diffusion of cobalt in bulk copper by r²SCAN+rVV10 (remark: the same calculation in r2SCAN missed its lab check) -> Em of the substitutional Co–Cu vacancy pair 0.86 eV